Crystal  Symmetry  Case  Functional  Remark  Theoretical minimum vertical band gap [eV]
NS  P2₁/c  at 6 GPa  rVV10  doubtful: a label or description may not fit the structure that was computed  1.796